With PBE+D3(BJ), we obtain for Al₂S₂Se (P3̄m1) an electron band mass of 0.24 m0.
Calculations on indium gallium aluminum nitride (InGa₂Al₃N₆) (Pm) with DFT-r2SCAN yield a density of 5.039 g/cm3, an average nearest-neighbor distance ⟨dNN⟩ of 1.914 angstrom, an a-axis length of 5.537 angstrom, a unit-cell edge length b of 3.188 angstrom, a c-axis length of 7.829 angstrom and a lattice angle β of the conventional cell of 90.08 deg.